Simulation summary

[RS-DDH] C6H6BFO2 (space group No. 14): theoretical band gap = 6.6 eV
[HSE06+D3] C34H44 (space group P-1), at 3 GPa: theoretical band gap = 1.9 eV